First-principles data

[DD-PBE0 on HSE06 geometries] β-Si₃N₄ [#176], phosphorus incorporated on the silicon sublattice neighboring phosphorus incorporated on the silicon sublattice, charge -1, spin 1/2, about C1 symmetry, nucleus: Si with 4 N at 1.73 to 1.76 Å, 2.99 Å from the atom with the most spin (remark: this charge is never the stable one): net spin on the atom (in its Voronoi cell) = 0.007 electrons
[PBEsol on HSE06 geometries] diamond cubic Si [Fd-3m], vacancy of Si next to interstitial H, charge -1, spin 1, about C3v symmetry, nucleus: Si with 4 Si at 2.36 Å, 3.95 Å from the atom with the most spin, mean of 3 alike (remark: the ground state is unsure): net spin on the atom (in its Voronoi cell) = 0.025 electrons
[hybrid DFT (HSE06)] monoclinic HfO₂, zirconium incorporated on the hafnium sublattice, charge -1, spin 1/2, about C1 symmetry, nucleus: Hf with 7 O at 2.06 to 2.25 Å, 3.41 Å from the atom with the most spin: net spin on the atom (in its Voronoi cell) = 0.027 electrons, net s spin on the atom (in its PAW sphere) = 0.001 electrons, net d spin on the atom (in its PAW sphere) = 0.026 electrons
[hybrid DFT (HSE06)] 4H-SiC, fluorine incorporated on the carbon sublattice, 4H polytype, charge 0, spin 1/2, on the quasi-cubic site of C, about Cs symmetry, nucleus: Si with 4 C at 1.89 to 1.90 Å, 2.65 Å from the atom with the most spin, mean of 2 alike: net spin on the atom (in its Voronoi cell) = 0.065 electrons, net s spin on the atom (in its PAW sphere) = 0.002 electrons, net p spin on the atom (in its PAW sphere) = 0.003 electrons, net d spin on the atom (in its PAW sphere) = 0.017 electrons
[r2SCAN on HSE06 geometries] hexagonal GaN, cobalt at an interstitial site, charge +2, spin 3/2, about C3v symmetry, nucleus: Co with 3 N at 2.04 Å and 6 Ga at 2.32 to 2.58 Å, part of the defect and with the most spin: net spin on the atom (in its Voronoi cell) = 2.392 electrons
[r2SCAN on HSE06 geometries] sinoite (Si₂N₂O), carbon incorporated on the nitrogen sublattice, charge 0, spin 1/2, about C1 symmetry, nucleus: Si with 1 O at 1.62 Å and 3 N at 1.72 to 1.73 Å, 4.44 Å from the atom with the most spin: net spin on the atom (in its Voronoi cell) = 0.004 electrons
[DD-PBE0 on HSE06 geometries] alpha-quartz SiO₂ [#154], fluorine at an interstitial site neighboring nitrogen incorporated on the oxygen sublattice, charge +1, spin 1/2, about C1 symmetry, nucleus: Si with 3 O at 1.58 Å and 1 N at 1.84 Å, 1.84 Å from the atom with the most spin: net spin on the atom (in its Voronoi cell) = -0.006 electrons
[hybrid DFT (HSE06)] hafnon (HfSiO₄), hafnium vacancy, charge +1, spin 1/2, about C1 symmetry, nucleus: Si with 4 O at 1.62 to 1.63 Å, 3.43 Å from the atom with the most spin (remark: the state is in doubt): net spin on the atom (in its Voronoi cell) = -0.001 electrons
[DD-PBE0 on HSE06 geometries] InGaZnO4 [P2/m], W on In's site next to a vacancy of Ga, Ga and Zn ordered in rows, charge +2, spin 1, on the In site with 6 O at a mean 2.19 Å, about C1 symmetry, nucleus: Zn with 4 O at 1.92 to 2.00 Å, 4.09 Å from the atom with the most spin: net spin on the atom (in its Voronoi cell) = 0.017 electrons